We ran WC on the (10-10) surface of wurtzite GaN (P63mc) (11.0 Å film) and found that its E_vac − E_VBM is 5.91 eV. Experiment gives GaN (P63mc) an ionisation energy of 7.5 eV (p-type; sum of electron affinity and band gap).